HSE06 on r²SCAN geometries run on amorphous InGaZnO4, In atom (neighbours O at 2.09, 2.09, 2.21 and 2.27 Å; nearest metal In at 3.10 Å; 1.9 Å from the defect) with the most spin in its sphere at an O vacancy (charge +1; the missing O was bonded to 2 In and 1 Zn; nearest metals In at 1.9 Å, In at 2.2 Å, Zn at 2.5 Å, Ga at 3.4 Å and Ga at 3.6 Å) (remark: a learned potential made the glass; this form is never the stable one in HSE06) finished: net s spin on the atom (in its PAW sphere) = 0.132 electrons, net p spin on the atom (in its PAW sphere) = 0.071 electrons, net d spin on the atom (in its PAW sphere) = 0.004 electrons
LAK on r²SCAN geometries run on amorphous Ga-Zn-O with Ga:Zn = 5:1, O atom (neighbours Ga at 1.84 Å (which has 4 O), Ga at 1.86 Å (4 O), Zn at 2.00 Å (4 O); H at 2.29 Å; 2.3 Å from the defect) at interstitial H (charge 0; as H on metal; nearest metals Zn at 1.9 Å, Ga at 2.2 Å, Ga at 2.8 Å, Ga at 2.9 Å and Ga at 3.0 Å) (remark: a learned potential made the glass; this form is never the stable one in HSE06) finished: net s spin on the atom (in its PAW sphere) = 0.007 electrons, net p spin on the atom (in its PAW sphere) = 0.081 electrons
r2SCAN meta-GGA run on amorphous mixed oxide of indium, gallium and zinc in the atomic proportions 1:1:2, In atom (neighbours O at 2.05, 2.09, 2.13, 2.17 and 2.21 Å; nearest metal Zn at 3.03 Å; 4.07 Å from the defect) at an O vacancy (charge +1; the missing O was bonded to 3 In and 1 Zn; nearest metals Zn at 1.9 Å, In at 2.1 Å, In at 2.4 Å, In at 2.7 Å and Zn at 3.6 Å) (remark: a learned potential made the glass; it may ionize in a larger cell; this form is never the stable one in HSE06) finished: net s spin on the atom (in its PAW sphere) = 0.008 electrons, net p spin on the atom (in its PAW sphere) = 0.003 electrons, net d spin on the atom (in its PAW sphere) = 0.001 electrons
r2SCAN meta-GGA run on amorphous Ga2O3, H atom (nearest O at 0.991 and 1.82 Å; its O has Ga at 1.87 Å (which has 4 O), Ga at 1.96 Å (5 O)) at an O vacancy holding two H (charge +1; as one H on metal and a hydroxyl; the missing O was bonded to 3 Ga; nearest metals Ga at 2.0 Å, Ga at 2.2 Å, Ga at 2.6 Å, Ga at 2.7 Å and Ga at 2.9 Å) (remark: a learned potential made the glass; this form is never the stable one in HSE06) finished: net s spin on the atom (in its PAW sphere) = 0.005 electrons
HSE06 on r²SCAN geometries run on amorphous In-Ga-O with In:Ga = 1:5, Ga atom (neighbours O at 1.81, 1.85, 1.85 and 1.87 Å; nearest metal Ga at 3.03 Å; 4.96 Å from the defect) at an O vacancy holding one H (charge 0; as H on metal; the missing O was bonded to 1 In and 3 Ga; nearest metals Ga at 1.9 Å, Ga at 2.1 Å, In at 2.3 Å, Ga at 2.3 Å and In at 3.5 Å) (remark: a learned potential made the glass; it may ionize in a larger cell; this form is never the stable one in HSE06) finished: net s spin on the atom (in its PAW sphere) = 0.006 electrons, net p spin on the atom (in its PAW sphere) = 0.006 electrons, net d spin on the atom (in its PAW sphere) = 0.001 electrons
HSE06 on r²SCAN geometries run on amorphous mixed oxide of indium, gallium and zinc in the atomic proportions 1:3:2, O atom (neighbours Ga at 1.82 Å (which has 4 O), Zn at 1.89 Å (4 O), Zn at 1.90 Å (4 O); 2.8 Å from the defect) at an O vacancy (charge +1; the missing O was bonded to 2 Ga and 2 Zn; nearest metals Zn at 1.6 Å, Ga at 1.8 Å, Ga at 2.3 Å, Zn at 2.4 Å and Ga at 3.4 Å) (remark: a learned potential made the glass; this form is never the stable one in HSE06) finished: net s spin on the atom (in its PAW sphere) = 0.005 electrons, net p spin on the atom (in its PAW sphere) = 0.054 electrons